mBEEF gives PtZn$_8$ (#139) a density of states N(E) averaged over approximately E$_F$ ± 0.4 eV of 0.250 states/eV per atom.

r2SCAN+SOC predicts that a Pd atom occupying a Cu lattice site (PdCu) in Au$_2$CuIn$_2$Sn (#115) (1 out of 4) has a density of states N(E) averaged over approximately E$_F$ ± 0.4 eV of 0.373 states/eV per atom.

HISS gives a Ga atom occupying a Si lattice site (GaSi) (site 3 of 5) in Si$_5$C (#10) (1 out of 20) a density of states N(E) averaged over approximately E$_F$ ± 0.4 eV of 0.083 states/eV per atom.

r2SCAN-L predicts that Bi substituting for Pb in ScPd2Pb (Fm-3m) (12.5% Bi) has a density of states N(E) averaged over approximately E$_F$ ± 0.4 eV of 0.490 states/eV per atom.

HSEsol gives a neutral Pt vacancy (VPt) in Y$_5$Pt$_2$Ag (#140) (periodic cell with 32 atoms) a density of states N(E) averaged over approximately E$_F$ ± 0.4 eV of 0.857 states/eV per atom.

LDA (VWN) gives Pb substituting for Ru in B2 TiRu (Pm-3m) (1 in 16) a density of states N(E) averaged over approximately E$_F$ ± 0.4 eV of 0.470 states/eV per atom.

GGA-PBEsol predicts that Au$_2$SnSb$_2$ (#166) has a density of states N(E) averaged over approximately E$_F$ ± 0.4 eV of 0.488 states/eV per atom.

LDA predicts that a neutral interstitial B atom (B$_{\mathrm{i}}$) in Ca$_3$Mg$_2$Ag (#12) (periodic cell with 36 atoms) has a density of states N(E) averaged over approximately E$_F$ ± 0.4 eV of 0.715 states/eV per atom.

LDA predicts that Mn$_2$IrCo$_2$PtAl$_2$ (#115) has a density of states N(E) averaged over approximately E$_F$ ± 0.4 eV of 0.464 states/eV per atom, a spin polarization P close to the Fermi level of 53.31 % and a highest spin moment of any atom of 3.189 Bohr magnetons.

GGA-PBEsol predicts that a Cu atom occupying a Fe lattice site (CuFe) (site 2 of 4) in Hf$_3$Fe$_8$Sn (#8) (1 out of 24) has a density of states N(E) averaged over approximately E$_F$ ± 0.4 eV of 0.864 states/eV per atom, a spin polarization P close to the Fermi level of -7.21 %, a total spin magnetic moment of the cell of 36.12 Bohr magnetons and a highest spin moment of any atom of 1.821 Bohr magnetons.

r²SCAN gives BaPd$_2$GeAs (#139) a density of states N(E) averaged over approximately E$_F$ ± 0.4 eV of 0.413 states/eV per atom.

r²SCAN gives an Au atom occupying a Cu lattice site (AuCu) (site 2 of 2) in PtCu$_3$ (#139) (1 out of 24) a density of states N(E) averaged over approximately E$_F$ ± 0.4 eV of 0.350 states/eV per atom.